Computed values

We ran transition-state theory on ωB97M-V//r2SCAN+rVV10 on the reaction Ge-H* + AsH3 → Ge-AsH2* + H2 on Si0.5Ge0.5(100)-(2×1), with one H on each dimer atom (1.22 nm² cell, gas at 10 Pa) (remark: r2SCAN+rVV10 missed its lab check on sticking probabilities; one random arrangement of the alloy; with estimated vibrations) and found that its Arrhenius activation energy of the reaction from the adsorbed state at 250 °C is 2.35 eV, its log10 of the first-order rate constant for reaction of the adsorbed species, in s⁻¹, at 250 °C is -10.5, its log10 of the reverse rate constant in s⁻¹ at 250 °C is -10.2 and its log10 of the reactive sticking probability at 250 °C is -23.1.

We ran PBEsol on tetragonal LaC2 (I4/mmm) (r2SCAN structure) and found that its average Fermi velocity is 8.03 ×10⁵ m/s.

We ran PBE0-D3(BJ) on r2SCAN+rVV10 geometries on the reaction Si-O + H2O → Si-OH + H-O of one molecule with one Si-O bond in low-density a-SiO2 (for one representative 1.63 Å Si–O bond, attacked Si coordinated by 4 O, leaving O by 2 Si, Si–O–Si angle 136°) (remark: not checked against measurements; the glass is a bond-switching model) and found that its insertion energy of the intact molecule from the gas phase to a site beside the bond in the empty glass is -0.05 eV.

We ran one-shot HSE06 on r2SCAN+rVV10 orbitals and geometries on a free-standing (100) film of 8 cation layers cut from anatase (I41/amd) TiO2 (at +2% biaxial strain, bare) (remark: this method missed its lab check; the k-mesh can miss a band edge) and found that its mean bulk-based ionization potential (IP) of the top and bottom surfaces is 8.15 eV.

When interstitial H at the asymmetric 52.2° grain boundary (3 -4 0)/(2 -11 10) (Σ75) in bcc Mo (site ranked 2 of 210 from the most stable by a learned potential, 0.67 solute atoms per nm²) is calculated with r2SCAN, the closest H-Mo approach is 1.93 Å, the hydrogen solute charge by Bader partitioning is -0.48 e and the Voronoi volume of the hydrogen solute atom is 11.6 Å^3.

When an O atom (bonded to 3 Ga; 2.48 Å from the defect) at interstitial H (charge -1; as H on metal; nearest metals Zn at 1.6 Å, Ga at 2.0 Å, Zn at 2.2 Å, Zn at 2.8 Å and Ga at 2.9 Å) in melt-quenched amorphous InGaZnO4 (quench rate 3 K/ps) is calculated with LAK on r2SCAN geometries (remark: such values missed their lab check; a learned potential made the glass; usually not the lowest form at this charge), the ¹⁷O quadrupole coupling constant (C_Q) is 5.89 MHz.

We ran r2SCAN on an O atom (neighbours Zn at 2.05 Å (which has 4 O), In at 2.15 Å (6 O), In at 2.17 Å (6 O), In at 2.20 Å (3 O); 3.39 Å from the defect) at an O vacancy (charge 0; the missing O was bonded to 1 In and 2 Ga; nearest metals In at 1.5 Å, Ga at 1.7 Å, Ga at 2.8 Å, Zn at 3.2 Å and Zn at 3.3 Å) in a-In–Ga–Zn–O with cation ratio In:Ga:Zn = 2:1:1 (remark: not checked against measurements; a learned potential made the glass; with the core hole its sign may differ) and found that its initial-state O 1s binding energy relative to the average for oxygen in the defect-free film is 0.00 eV and its initial-state contribution to the O 1s binding energy shift, referenced to the same atom with no defect present is 0.34 eV.

When Cl substituting for Ti at the metastable form of the coincidence interface of C54 TiSi2(001) with N-terminated TiN(111) (substituting on the most open Ti site, one solute atom per 1.38 nm², matched at 7:19 surface cells, rotated by 4.2°, TiN strained by -3.1% and -3.6%, with a the shortest axis and c the longest) is calculated with r2SCAN (remark: not checked against measurements; an idealized interface, with no sites tried inside the TiN; the clean interface may be only metastable), the ΔE_seg from a substitutional site in bulk TiSi2 (negative = attractive) is -1.95 eV.

We ran HSE06 (partly with r2SCAN force constants) + T-matrix on Bi on P's site in zinc-blende InP (F-43m) (neutral) (remark: not checked against measurements) and found that its frequency of resonant phonon scattering is 1.3 THz.

When gaseous SiMe(OMe)3 (name: trimethoxy(methyl)silane) is calculated with PBE0-D3(BJ)//ωB97X-D3(BJ) (remark: not checked against measurements), the vertical ionization potential is 9.81 eV and the adiabatic IE is 9.19 eV.

We ran PBE0-D3(BJ)//ωB97X-D3(BJ) on the BOF + F channel of gas-phase BOF2 dissociation (remark: not checked against measurements) and found that its bond dissociation energy (BDE) at 0 K is 3.22 eV.

We ran ωB97M-V//r2SCAN+rVV10 on the reaction Si2H6(g) + H* → SiH3* + SiH4(g) (exchange with a surface group; the two bonds swap partners) at a surface Ge atom on H-covered Ge(001)-2×1 (A = 2.56 nm² per surface cell) (remark: not checked against measurements) and found that its activation barrier from the adsorbed state is 2.58 eV, its apparent barrier referenced to separated reactants is 2.07 eV, its energy barrier of the reverse surface reaction, from adsorbed products is 2.79 eV and its max(E_j − E_i) over all states i and later states j of the reaction path, including the desorbed state is 2.58 eV.